Calculated properties

formula & symmetry & method & volume per atom [Å³/atom] \\
\hline
BNi$_{4}$Si & P$\bar{6}$, #174 & GGA-PBEsol & 9.7 \\